Calculated properties

At the r²SCAN level, trigonal MoAlGe (P3$_2$12) shows an average volume per atom of 15 Å³ per atom.
According to PET-OMat-S (machine-learned potential), monoclinic AlIn$_3$Ga$_2$Te$_4$S$_4$ (Pm) has an average volume per atom of 28 Å³ per atom.
At the r²SCAN level, RuCo2NiSi8 (Cmmm) shows an average volume per atom of 13 Å³ per atom.
At the GGA-PBEsol level, Mn3Fe2Pt3Ni4 (Pm) (remark: not the ground state) shows an average volume per atom of 12 Å³ per atom.